We ran PBEsol on A15 V$_{3}$Ge (-1.5% [001] uniaxial strain) (remark: doubtful) and found that its shortest V nearest-neighbour distance is 2.309 angstrom.